ordered Hg$_{0.5}$Mg$_{0.5}$Se (P3m1), P3m1 order with 12% unlike pairs / PBEsol / theoretical band gap 0.00 eV
HfTa2WC4 (R3m) / AM05 (remark: doubtful: it includes the strain energy of another functional's geometry) / formation energy -0.57 eV/atom
ordered Ti$_{0.5}$Zr$_{0.5}$S$_2$ (P$\bar{3}$m1), -2.4% biaxial strain in the (0001) plane / CHGNet 0.3.0+D3(BJ) (machine-learned potential) / volume 19.9 Å³/atom
Cd$_3$BeS$_3$Se (R3m) / PET-OMAD-S (machine-learned potential) / shear modulus (Hill average) 22.62 GPa / Young's modulus (Hill average) 60.70 GPa / elastic constant C11 98.05 GPa / elastic constant C12 46.45 GPa / elastic constant C13 44.84 GPa / elastic constant C33 107.2 GPa
ordered MoS$_{0.25}$Se$_{1.5}$Te$_{0.25}$ (Pm) / GLLB-SC (remark: doubtful) / mean electron effective mass 0.56 m_e
Hf$_4$ZrCN$_4$ (Imm2), -0.8% biaxial strain in the (001) plane / r2SCAN / density of states within about 0.2 eV of the Fermi level 0.274 states/eV per atom / energy relative to the unstrained cell 2.859 meV/atom / mean in-plane stress, positive in tension -4.719 GPa
HfZr$_2$O$_6$ (P$\bar{3}$m1) / PBE / volume 11.1 Å³/atom
ordered Sn$_{0.2}$Si$_{0.8}$C (P3m1), +3.38% shear strain between [1-100] and [11-20] / PET-OMAD-S (machine-learned potential) / energy relative to the unstrained cell 6.106 meV/atom / shear stress 5.038 GPa